{"formula": "ZrYN2", "sg": "P4/nmm", "xc": "DFT (r2SCAN)", "crystal density [g/cc]": 6.53, "cohesive energy per atom [eV per atom]": 6.78, "total DOS at the Fermi energy [per eV per atom]": 0.225}